Computed values

| Compound | System | Theory | Remark | ΔBE(Hf 4f7/2) vs. the substrate peak [eV] |
|---|---|---|---|---|
| hydroxylated monoclinic HfO2(-111), with 2.3 terminal OH and 2.3 bridging OH per nm² | surface Hf atom (bonded to 7 O, and to N of the adsorbate; 1.9 Å below the adsorbate-free surface's top heavy atom) beside reacted W(NtBu)2(NMe2)2 (turned into C12H31N4OW (with OH from the slab, on Hf and O)), coverage 0.57 per nm² | HSE06 ΔSCF on r²SCAN+rVV10 geometries | its lab check passed, but had no case like this; other products may be lower; less sure for a transition metal in a compound | 0.17 |